- NaRuBi2O6 [P21/c], (001) surface, 16.0 Å film: GGA-PBEsol (remark: not the ground state) WF 4.11 eV
- hexagonal W₂NbZrN₄ [P6̄m2, #187], (112̄0) surface, 7.3 Å film: r2SCAN meta-GGA WF 4.01 eV
- Ti2Bi [I4/mmm], (100) surface, 8.1 Å film: DFT-LDA (remark: doubtful: the cells may differ in a second way, such as a distortion that only some of them made, so their differences needn't come from the stated change) WF 4.24 eV
- cubic YbB₁₂ [Fm3̄m, #225], (001) surface, 3.7 Å film: TASK (remark: doubtful) WF 5.99 eV; vs observed: YbB12 (phase not stated): work function = 4.2 eV (compact sample, effective value at 1900 K, thermionic emission)